Calculated properties

According to r2SCAN, β-Ga2O3 (C2/m) with F on 1.67% of the O sites (9.5×10²⁰ cm⁻³) (periodic array of neutral dopants, site beside 3 Ga (1 of them tetrahedral), at the undoped r2SCAN lattice, site symmetry m, no spin-orbit coupling) (remark: not checked against measurements; another form is close in energy, and other methods may prefer it) has a M_rms·V_cell for dopant scattering of electrons (q = 0.67 Å⁻¹, states 1.19 eV from Ec) of 52 eV Å³.